DFT results

a Ge monomer on Cu(100) was studied in PBEsol (remark: not checked against measurements), where its adsorption energy referenced to the isolated gas-phase atom (negative if bound) equals -4.588 eV.
Within PBEsol, a lone Pt adatom on 3% biaxially compressed W(110) (remark: the same calculation in r2SCAN+rVV10 missed its lab check on metal adatoms) is found to have an adsorption energy referenced to the isolated gas-phase atom (negative if bound) of -7.046 eV.
a single Ga adatom on θ-TaN(0001) carrying a complete NH layer on the next N sites was studied in rev-vdW-DF2 (remark: the same calculation in r2SCAN+rVV10 missed its lab check on metal adatoms; an idealized termination), where its adsorption energy referenced to the isolated gas-phase atom (negative if bound) equals -2.288 eV.
Within PBEsol, an Ir monomer on Zn(0001) (remark: the same calculation in r2SCAN+rVV10 missed its lab check on metal adatoms; the adatom is metastable, as it's lower once it enters or rearranges the surface; the adatom is partly embedded, or the surface buckles under it) is found to have an adsorption energy referenced to the isolated gas-phase atom (negative if bound) of -5.976 eV.
Within RPBE, one Mg atom adsorbed on the (0001) face of Ru whose fcc hollows are saturated with H (remark: the same calculation in r2SCAN+rVV10 missed its lab check on metal adatoms) is found to have an adsorption energy referenced to the isolated gas-phase atom (negative if bound) of -0.893 eV.
a single Cu adatom on Ir-substituted Al(111) (Ir in 1/4 of the top layer) was studied in RPBE (remark: the same calculation in r2SCAN+rVV10 missed its lab check on metal adatoms; the adatom is metastable, as it's lower once it enters or rearranges the surface; the adatom is partly embedded, or the surface buckles under it; probably depends on the cell's size; the added element's arrangement is assumed), where its adsorption energy referenced to the isolated gas-phase atom (negative if bound) equals -4.248 eV.
Within PBEsol, an individual Cr adatom on the (2×1) reconstruction of Si(100) with all dimer atoms singly Cl-terminated (remark: the same calculation in r2SCAN+rVV10 missed its lab check on metal adatoms; the adatom is metastable, as it's lower once it enters or rearranges the surface) is found to have an adsorption energy referenced to the isolated gas-phase atom (negative if bound) of -2.398 eV.
a Re monomer on Rh(100) was studied in r2SCAN+rVV10 (remark: this method missed its lab check on metal adatoms; the adatom is metastable, as it's lower once it enters or rearranges the surface; the program warned about an electronic state), where its adsorption energy referenced to the isolated gas-phase atom (negative if bound) equals -6.450 eV.
Within PBEsol, a single Ta adatom on bare MgO(100) (remark: the same calculation in r2SCAN+rVV10 missed its lab check on metal adatoms; functionals disagree on its spin) is found to have an adsorption energy referenced to the isolated gas-phase atom (negative if bound) of -2.206 eV.
a single Ta adatom on Mo(110) under 3% of biaxial compression was studied in PBEsol (remark: the same calculation in r2SCAN+rVV10 missed its lab check on metal adatoms), where its adsorption energy referenced to the isolated gas-phase atom (negative if bound) equals -7.615 eV.
Within RPBE, a lone Pt atom adsorbed on Au(111) with both in-plane lattice constants expanded by 3% (remark: the same calculation in r2SCAN+rVV10 missed its lab check on metal adatoms) is found to have an adsorption energy referenced to the isolated gas-phase atom (negative if bound) of -3.590 eV.
Within RPBE, a lone Ta atom adsorbed on Pt(111) with both in-plane lattice constants expanded by 3% (remark: the same calculation in r2SCAN+rVV10 missed its lab check on metal adatoms; the program warned about an electronic state) is found to have an adsorption energy referenced to the isolated gas-phase atom (negative if bound) of -7.948 eV.
Within PBEsol, a Pb monomer on Nb(110) (remark: the same calculation in r2SCAN+rVV10 missed its lab check on metal adatoms) is found to have an adsorption energy referenced to the isolated gas-phase atom (negative if bound) of -3.956 eV.
Within PBEsol, a P monomer on Pd(100) (remark: not checked against measurements) is found to have an adsorption energy referenced to the isolated gas-phase atom (negative if bound) of -6.965 eV.
Within rev-vdW-DF2, a single P adatom on monolayer MoSe2 (remark: not checked against measurements) is found to have an adsorption energy referenced to the isolated gas-phase atom (negative if bound) of -0.677 eV.
Within r2SCAN+rVV10, a single Rh adatom on Ag(100) (remark: this method missed its lab check on metal adatoms) is found to have an adsorption energy referenced to the isolated gas-phase atom (negative if bound) of -3.263 eV.